Calculated properties

Task: estimate the DD-PBE0 on HSE06 geometries result for the V_N-Hf_Al associate in wurtzite aluminum nitride (space group P6_3mc) (charge 0, spin 1, about Cs symmetry, nucleus: Al with 3 N at 1.90 to 1.92 Å, 2.92 Å from the atom with the most spin, mean of 2 alike).
Answer: quadrupole coupling eQVzz/h of ²⁷Al 3.99 MHz and net spin on the atom (in its Voronoi cell) 0.226 electrons

Q: What does CCSD(T) with measured sublimation enthalpies give for the reaction Ir(cod)Cp(g) + 67/4 O2(g) → Ir(s) + 12 CO2(g) + CO(g) + 17/2 H2O(g) (cod: 1,5-cyclooctadiene)?
A: The reaction enthalpy at 298 K is -73.13 eV.